DFT results

compound  symmetry  system  method  remark  result
gaseous CuHCl  -  name: chlorohydridocopper  PBE0-D3(BJ)//ωB97X-D3(BJ)  not checked against measurements; the double hybrid and the other functionals disagree  EA_vert 3.34 eV; EA_ad 3.33 eV; VDE of the anion 3.39 eV
amorphous SiO2 with 4.1 OH per nm²  -  full inhibitor layer of pivalic acid (bound by tBuCOOH + OH* → C5H9O2* + H2O), 1.45 nm² cell, 2.8 molecules per nm²  rev-vdW-DF2//r2SCAN+rVV10  r2SCAN+rVV10 missed its lab check on layers' densities and losses; one patch of a glass that a learned potential made; the slab has a lower form  mean reaction energy per molecule 0.00 eV; adsorption reaction energy of the weakest-bound molecule in the layer (negative = exothermic) 0.06 eV
SiH2I2 adsorbed on Ru(0001), with a full layer of H in fcc hollows  -  coverage 0.99 per nm², intact  r2SCAN+rVV10  -  net Bader charge of the adsorbate 0.02 e; Δφ upon adsorption -0.17 eV
Si2N2O  Cmc21  F on O's site next to a vacancy of O, charge -1, atom: N with 3 Si at 1.72 to 1.93 Å, 2.6 Å from the defect  r2SCAN ΔSCF  such values missed their lab check  N 1s binding energy shift with respect to the pristine bulk -1.46 eV; initial-state term of ΔE_B(N 1s) (defective minus perfect crystal) -0.99 eV; final-state contribution to the N 1s core-level shift relative to the perfect crystal -0.47 eV
amorphous InGaZnO4  -  O atom (neighbours Ga at 1.84 Å (which has 4 O), Zn at 1.95 Å (4 O), In at 2.12 Å (4 O); 3.2 Å from the defect) at an O vacancy (charge +1; the missing O was bonded to 1 In and 3 Zn; nearest metals Zn at 2.0 Å, In at 2.1 Å, Zn at 2.2 Å, Zn at 2.5 Å and Zn at 3.4 Å)  HSE06 on r2SCAN geometries  a learned potential made the glass; it may ionize in a larger cell; this form is never the stable one in HSE06  s-orbital spin population in the atom's PAW sphere 0.006 electrons; atomic p spin population (PAW sphere) 0.052 electrons
amorphous In-Ga-Zn oxide (In:Ga:Zn = 3:1:1)  -  O atom (bonded to 3 In and 1 Zn; 3.06 Å from the defect) at an O vacancy holding one H (charge -1; as H on metal; the missing O was bonded to 3 In and 1 Ga; nearest metals Ga at 1.7 Å, In at 2.4 Å, In at 2.6 Å, In at 2.9 Å and In at 3.4 Å)  HSE06 on r2SCAN geometries  such values missed their lab check; a learned potential made the glass; it may ionize in a larger cell; metals trap two of the electrons, and in HSE06 such forms are almost never as stable as charge +1; includes a lasting rearrangement of the glass  ¹⁷O NMR quadrupolar coupling parameter C_Q -2.49 MHz
rhombohedral AlLaO₃  R3̄c, #167  lanthanum–oxygen divacancy, global-minimum configuration found for each charge state  HSEsol  rough, as the host's stress is far from linear; not checked against measurements  defect relaxation volume for q = 0 -0.6 Å³
Sn on free-standing graphene with an N_4 divacancy (N substituting rim carbons)  -  -  HSE06+rVV10 on r2SCAN+rVV10 geometries  not checked against measurements; leaving the opening costs more  energy barrier for passing through the monolayer from the landing site 3.17 eV
nitrided SiO₂ on the 4H-SiC{0001} faces  -  C atom (bonded to 1 O at 1.57 Å and 3 Si at 1.92 to 2.00 Å; 2.0 Å from the defect's centre; 0.8 Å into the 4H-SiC from the interface at the C face (000-1) of 4H-SiC) at interstitial H (charge +1; 0.8 Å into the amorphous SiO2 from the interface at the C face (000-1) of 4H-SiC) in a stack  r2SCAN ΔSCF on HSE06 geometries  atoms' shifts narrowly missed their lab check; one small model of the interface  C 1s CLS vs. the mean BE inside defect-free 4H-SiC 3.27 eV
ISe₈Ta₂  I422, #97  r2SCAN-relaxed structure  r2SCAN + Boltzmann transport with a constant relaxation time  this method missed its lab check on Hall coefficients for a constant mean free path; without dispersion, so weakly bound layers or chains may lie too far apart; the mean Hall coefficient's sign depends on the scattering that is assumed; may not be converged; so anisotropic that a polycrystal's value can lie far from the mean; numerically unsure, as it hardly conducts in one direction  ordinary low-field Hall coefficient R_H for B ∥ a at 295 K (negative for electrons) 26.0 ×10⁻¹⁰ m³/C; low-field ordinary Hall coeff. (295 K, B ∥ c, n-type negative) -167 ×10⁻¹⁰ m³/C; ordinary R_H at 295 K (low-field limit, directional average, negative if electron-like) -38.4 ×10⁻¹⁰ m³/C
amorphous indium gallium oxide with an atomic In:Ga ratio of 1:1  -  mean spectrum of 8 random O atoms, no defects, quench #1, broadening = 1 eV, energy calibrated to expt. ZnO peak  r2SCAN with a full core hole  such values missed their lab check; a learned potential made the glass  oxygen K-edge photoabsorption onset (defined by σ reaching 0.25 Mb) 531.62 eV; normalized first moment of the O K-edge XAS spectrum over 528–548 eV 538.56 eV; energy position of peak 1 of 2 in the O K-edge X-ray absorption near-edge structure 534.5 eV; O K-edge NEXAFS peak energy (2nd peak out of 2) 538.3 eV
TaI₂ on Al-terminated Al₃Ta(110)  -  -  rev-vdW-DF2  this method missed its lab check  formation energy (reference species: Ta(s), HI(g), H₂(g)) -2.52 eV
gaseous MoClBr4  -  name: tetrabromochloromolybdenum  r2SCAN-D4//ωB97X-D3(BJ)  not checked against measurements; a ground state's spin is unsure  adiabatic IP 8.53 eV
gaseous SiF2ClBr  -  name: bromochlorodifluorosilane  ωB97X-D3(BJ)  -  net atomic charge of silicon in the Hirshfeld scheme 0.48 e; Hirshfeld charge q(F) per atom -0.18 e; net atomic charge of chlorine in the Hirshfeld scheme -0.07 e; net atomic charge of bromine in the Hirshfeld scheme -0.05 e
am-In₂O₃  -  O atom (bonded to 4 In; 3.65 Å from the defect) (the lower in coupling of 2 such) at an O vacancy (charge +2; the missing O was bonded to 3 In; nearest metals In at 2.2 Å, In at 2.6 Å, In at 2.7 Å, In at 3.4 Å and In at 3.7 Å)  HSE06 on r2SCAN geometries  such values missed their lab check; a learned potential made the glass; includes a lasting rearrangement of the glass  ¹⁷O NMR quadrupolar coupling parameter C_Q -2.56 MHz
monoclinic O₂Zr  -  F at an interstitial site, spin magnetic moments of 2 and 1 μB in charge states +1 and 0, respectively, metastable in charge state +1  HISS  the same atoms are lower as another defect; the host also self-traps holes; such values missed their lab check  vertical absorption energy for exciting a valence band electron to the defect at charge +1 2.17 eV